DFT results

Q: What does r²SCAN give for Hf4CuSi4 (space group C2/m)?
A: The shear modulus G is 106 GPa and the Young modulus is 260 GPa.

Task: estimate the r2SCAN+rVV10 result for Sr3SiO (space group Pnma).
Answer: shear modulus G 37 GPa and Young modulus 90 GPa

Task: estimate the r²SCAN result for Hf2TaC3 (space group C2/m).
Answer: shear modulus G 217 GPa and Young modulus 517 GPa

Q: What does r2SCAN+rVV10 give for CsNdS2 (space group P63/mmc)?
A: The shear modulus G is 25 GPa and the Young modulus is 63 GPa.

Task: estimate the r2SCAN+rVV10 result for orthorhombic GaTeI (space group Pnma, #62).
Answer: shear modulus G 11 GPa and Young modulus 28 GPa

Task: estimate the r²SCAN result for rhombohedral HgGa₄Sb₄Te (space group R3m, #160).
Answer: shear modulus G 29 GPa and Young modulus 73 GPa

Task: estimate the r2SCAN+U result for triclinic Ca₁₆Cr₁₅TeO₄₈ (space group P1̄, #2).
Answer: shear modulus G 96 GPa and Young modulus 247 GPa

Q: What does r²SCAN give for tetragonal Cd₂SnGeP₄ (space group I4̄, #82)?
A: The shear modulus G is 35 GPa and the Young modulus is 89 GPa.